First-principles data

[r2SCAN] Y2Pd3CuGa4 [#115], neutral vacant Pd site (4-fold site), calculated in a cell of 30 atoms: mean radial displacement of the defect's first coordination shell (positive outward) = -0.403 Å, maximum atomic displacement in the host lattice = 0.438 Å